Calculated properties

W in #229, stretched along [111] with all other stress components relaxed to a constant 8 GPa hydrostatic pressure, stress and strain in excess of their hydrostatic values
functional: DFT (r2SCAN)
d_min(W–W) at peak stress (neighbor pairs of the unstrained lattice): 2.66 angstrom
length of the longest original W–W bond at the stress maximum: 3.40 angstrom